Simulation summary

monoclinic Ga₂O₃, complex formed by an iron substitutional on gallium and a zinc substitutional on gallium, charge +2, spin 3, on the Ga site with 4 O at a mean 1.84 Å and the Ga site with 6 O at a mean 2.00 Å, about C1 symmetry, nucleus: O with 3 Ga at 1.87 to 2.04 Å, 5.77 Å from the atom with the most spin | HSE06 hybrid DFT (remark: the ground state is unsure) | ¹⁷O isotropic hyperfine coupling constant: -10.9 MHz | uniaxial hyperfine constant b of the oxygen-17 nucleus (A∥ = a + 2b): -8.21 MHz | net spin within the atom's Voronoi cell: 0.292 electrons | net s-electron spin within the atom's projector augmented-wave sphere: 0.010 electrons | p contribution to the site's PAW-sphere spin magnetisation: 0.255 electrons
HfZrO₄ (space group Pc, #7), complex formed by a magnesium substitutional on hafnium and a nitrogen substitutional on oxygen, polar orthorhombic phase, Hf and Zr in alternate (001) planes, charge +2, spin 1/2, on the O site with 2 Hf and 1 Zr at a mean 2.11 Å, about C1 symmetry, nucleus: O with 1 N at 1.36 Å, 2 Zr at 2.25 to 2.40 Å and 1 Mg at 2.33 Å, 1.36 Å from the atom with the most spin | PBEsol on HSE06 geometries | ¹⁷O isotropic hyperfine coupling constant: -9.84 MHz | uniaxial hyperfine constant b of the oxygen-17 nucleus (A∥ = a + 2b): -24.2 MHz | e²qQ/h for ¹⁷O: -11.7 MHz | net spin within the atom's Voronoi cell: 0.139 electrons
tetragonal HfSiO₄ (space group I4₁/amd, #141), iron substitutional on hafnium, charge +1, spin 7/2, about C1 symmetry, nucleus: O with 1 Si at 1.63 Å, 1 Fe at 1.98 Å and 1 Hf at 2.26 Å, 1.98 Å from the atom with the most spin | PBEsol on HSE06 geometries (remark: not a gapped ground state in this method) | ¹⁷O isotropic hyperfine coupling constant: -12.7 MHz | uniaxial hyperfine constant b of the oxygen-17 nucleus (A∥ = a + 2b): -1.32 MHz | e²qQ/h for ¹⁷O: -3.22 MHz | net spin within the atom's Voronoi cell: 0.138 electrons
rutile TiO2 (space group P42/mnm), Os on Ti's site, charge +3, spin 1/2, about D2h symmetry, nucleus: O with 3 Ti at 1.91 to 1.97 Å, 5.45 Å from the atom with the most spin, mean of 4 alike | r2SCAN on HSE06 geometries (remark: in a test radical the isotropic part was over 25% off the all-electron value) | ¹⁷O isotropic hyperfine coupling constant: -2.19 MHz | uniaxial hyperfine constant b of the oxygen-17 nucleus (A∥ = a + 2b): -0.13 MHz
B4 ZnO, bismuth substitutional on zinc, charge +2, spin 1/2, about C3v symmetry, nucleus: O with 3 Zn at 2.06 to 2.07 Å and 1 Bi at 2.11 Å, 3.38 Å from the atom with the most spin | PBEsol on HSE06 geometries (remark: another electronic state than HSE06's; not a gapped ground state in this method) | ¹⁷O isotropic hyperfine coupling constant: -22.0 MHz | uniaxial hyperfine constant b of the oxygen-17 nucleus (A∥ = a + 2b): -9.29 MHz | e²qQ/h for ¹⁷O: -2.57 MHz | net spin within the atom's Voronoi cell: 0.061 electrons
tetragonal rutile SnO₂, complex formed by an aluminum substitutional on tin and an indium substitutional on tin, charge -1, spin 1/2, about Cs symmetry, nucleus: O with 1 Al at 2.06 Å, 1 Sn at 2.18 Å and 1 In at 2.31 Å, with the most spin | r2SCAN on HSE06 geometries (remark: in a test radical the isotropic part was over 25% off the all-electron value) | ¹⁷O isotropic hyperfine coupling constant: -93.8 MHz | uniaxial hyperfine constant b of the oxygen-17 nucleus (A∥ = a + 2b): -115 MHz
HfO2 (space group Pca21), Zr on Hf's site next to Zr on Hf's site, charge -1, spin 1/2, about C1 symmetry, nucleus: O with 2 Hf at 2.01 to 2.08 Å and 1 Zr at 2.19 Å, 3.58 Å from the atom with the most spin | r2SCAN on HSE06 geometries (remark: the electron may be partly the host's own; in a test radical the isotropic part was over 25% off the all-electron value) | ¹⁷O isotropic hyperfine coupling constant: -19.4 MHz | uniaxial hyperfine constant b of the oxygen-17 nucleus (A∥ = a + 2b): -4.53 MHz
MgO (space group Fm-3m), Ti on Mg's site next to a vacancy of O, charge +1, spin 1/2, about C2v symmetry, nucleus: O with 5 Mg at 2.11 to 2.12 Å and 1 Ti at 2.13 Å, 2.13 Å from the atom with the most spin | HSE06 hybrid DFT | ¹⁷O isotropic hyperfine coupling constant: -1.96 MHz | uniaxial hyperfine constant b of the oxygen-17 nucleus (A∥ = a + 2b): -3.01 MHz | net spin within the atom's Voronoi cell: 0.024 electrons | p contribution to the site's PAW-sphere spin magnetisation: 0.008 electrons
monoclinic ZrO₂, complex formed by a carbon substitutional on oxygen and a magnesium substitutional on zirconium, charge +1, spin 1/2, on the O site with 3 Zr at a mean 2.09 Å, about C1 symmetry, nucleus: O with 1 C at 1.36 Å and 2 Zr at 2.11 to 2.43 Å, 1.36 Å from the atom with the most spin | DD-PBE0 on HSE06 geometries (remark: this charge is never the stable one) | ¹⁷O isotropic hyperfine coupling constant: -22.0 MHz | uniaxial hyperfine constant b of the oxygen-17 nucleus (A∥ = a + 2b): -18.2 MHz | e²qQ/h for ¹⁷O: -7.47 MHz | net spin within the atom's Voronoi cell: 0.105 electrons
rutile GeO2 (space group P42/mnm), Cd on Ge's site, charge 0, spin 1, about D2h symmetry, nucleus: O with 2 Ge at 1.84 to 1.87 Å and 1 Cd at 2.06 Å, 2.06 Å from the atom with the most spin, mean of 4 alike | r2SCAN on HSE06 geometries (remark: in a test radical the isotropic part was over 25% off the all-electron value) | ¹⁷O isotropic hyperfine coupling constant: -25.4 MHz | uniaxial hyperfine constant b of the oxygen-17 nucleus (A∥ = a + 2b): -19.7 MHz
antiferrodistortive SrTiO₃, rhenium substitutional on titanium, charge 0, spin 3/2, about C4h symmetry, nucleus: O with 1 Ti at 1.93 Å, 1 Re at 1.99 Å and 4 Sr at 2.78 to 2.80 Å, 1.99 Å from the atom with the most spin, mean of 6 alike | PBEsol on HSE06 geometries (remark: some of the distortion may be the host's own) | ¹⁷O isotropic hyperfine coupling constant: 1.17 MHz | uniaxial hyperfine constant b of the oxygen-17 nucleus (A∥ = a + 2b): 1.82 MHz | e²qQ/h for ¹⁷O: -2.19 MHz | net spin within the atom's Voronoi cell: 0.097 electrons
tetragonal ZrSiO₄ (space group I4₁/amd, #141), nitrogen substitutional on oxygen, charge +3, spin 1, about C1 symmetry, nucleus: O with 1 Si at 1.62 Å and 2 Zr at 2.16 to 2.27 Å, 2.53 Å from the atom with the most spin | r2SCAN on HSE06 geometries (remark: this charge is never the stable one; a lower, rearranged state exists; in a test radical the isotropic part was over 25% off the all-electron value) | ¹⁷O isotropic hyperfine coupling constant: -9.80 MHz | uniaxial hyperfine constant b of the oxygen-17 nucleus (A∥ = a + 2b): -5.27 MHz
quartz (SiO₂) (space group P3₂21, #154), complex formed by a germanium substitutional on silicon and a magnesium substitutional on silicon, charge -1, spin 1/2, about C1 symmetry, nucleus: O with 2 Si at 1.61 to 1.63 Å, 5.01 Å from the atom with the most spin | DD-PBE0 on HSE06 geometries (remark: HSE06, which gave the structure, may spread the hole too far) | ¹⁷O isotropic hyperfine coupling constant: -0.78 MHz | uniaxial hyperfine constant b of the oxygen-17 nucleus (A∥ = a + 2b): -2.96 MHz | e²qQ/h for ¹⁷O: -5.56 MHz | net spin within the atom's Voronoi cell: 0.014 electrons
α-Al₂O₃, complex formed by a calcium substitutional on aluminum and a fluorine substitutional on oxygen, charge -1, spin 1/2, about C1 symmetry, nucleus: O with 4 Al at 1.82 to 2.04 Å, 2.03 Å from the atom with the most spin | PBEsol on HSE06 geometries (remark: this charge is never the stable one) | ¹⁷O isotropic hyperfine coupling constant: -149 MHz | uniaxial hyperfine constant b of the oxygen-17 nucleus (A∥ = a + 2b): -9.27 MHz | e²qQ/h for ¹⁷O: 2.36 MHz | net spin within the atom's Voronoi cell: 0.093 electrons
4H-SiC (space group P63mc), Al on Si's site next to O on C's site, 4H polytype, charge 0, spin 1/2, on the hexagonal site of C and the quasi-cubic site of Si, about C1 symmetry, nucleus: O with 2 Si at 1.77 to 1.78 Å and 1 Al at 1.94 Å, part of the defect, 2.58 Å from the atom with the most spin | PBEsol on HSE06 geometries | ¹⁷O isotropic hyperfine coupling constant: -162 MHz | uniaxial hyperfine constant b of the oxygen-17 nucleus (A∥ = a + 2b): -7.58 MHz | e²qQ/h for ¹⁷O: 4.23 MHz | net spin within the atom's Voronoi cell: 0.095 electrons
cubic Y₂O₃ (space group Ia3̄, #206), complex formed by a germanium substitutional on yttrium and a zirconium substitutional on yttrium, charge +1, spin 1/2, on the Y site with 6 O at a mean 2.28 Å and the Y site with 6 O at a mean 2.28 Å, about C1 symmetry, nucleus: O with 3 Y at 2.23 to 2.26 Å and 1 Ge at 2.46 Å, 2.46 Å from the atom with the most spin | PBEsol on HSE06 geometries (remark: this charge is never the stable one) | ¹⁷O isotropic hyperfine coupling constant: -42.9 MHz | uniaxial hyperfine constant b of the oxygen-17 nucleus (A∥ = a + 2b): -13.8 MHz | e²qQ/h for ¹⁷O: -1.64 MHz | net spin within the atom's Voronoi cell: 0.101 electrons
A-La₂O₃, vanadium substitutional on lanthanum, charge +1, spin 1/2, about Cs symmetry, nucleus: O with 1 V at 1.77 Å and 3 La at 2.61 to 2.72 Å, 1.77 Å from the atom with the most spin, mean of 2 alike | HSE06 hybrid DFT | ¹⁷O isotropic hyperfine coupling constant: 4.43 MHz | uniaxial hyperfine constant b of the oxygen-17 nucleus (A∥ = a + 2b): -2.76 MHz | e²qQ/h for ¹⁷O: 0.91 MHz | quadrupolar asymmetry parameter ηQ: 0.63 | net spin within the atom's Voronoi cell: -0.016 electrons | net s-electron spin within the atom's projector augmented-wave sphere: -0.001 electrons
BN (space group F-43m), C on N's site next to O on N's site, charge +1, spin 1/2, about C1 symmetry, nucleus: O with 4 B at 1.61 to 1.67 Å, part of the defect, 2.58 Å from the atom with the most spin | HSE06 hybrid DFT | ¹⁷O isotropic hyperfine coupling constant: 0.94 MHz | uniaxial hyperfine constant b of the oxygen-17 nucleus (A∥ = a + 2b): -0.37 MHz | e²qQ/h for ¹⁷O: 0.88 MHz | quadrupolar asymmetry parameter ηQ: 0.33 | net spin within the atom's Voronoi cell: 0.001 electrons | p contribution to the site's PAW-sphere spin magnetisation: 0.001 electrons